Calculated properties

Formula, Symmetry, Case, Theory, Remark, "Dislocation binding energy with the Fermi level at the middle of the band gap, positive if attractive, defect charge -1 in the bulk and +1 at the dislocation core [eV]"
aluminum arsenide (AlAs), No. 216, "Be_Al at the Al core of the 90° Shockley partial dislocation, Burgers vector 1/6⟨112⟩, line along ⟨110⟩, glide plane (111), core structure: glide set, with the double-period reconstruction, one defect per 16.1 Å of line", dielectric-dependent r²SCAN hybrid on r²SCAN geometries, "the same calculation in r2SCAN missed its lab check in Si; includes the potential of a charged line, which depends on the cell", 0.84